First-principles data

Task: estimate the HSE06 result for the (0 0 1) ordered SrZr0.25Ti0.75O3 surface in No. 123 (top layer SrO, then TiO2, SrO, TiO2, SrO and ZrO2, from the bulk band edges).
Answer: ionization energy 4.48 eV

Q: What does HSE06 give for the (1 0 1) Sb2F7 surface in No. 11 (top layer F, then 3 F, from the bulk band edges)?
A: The ionization energy is 9.05 eV.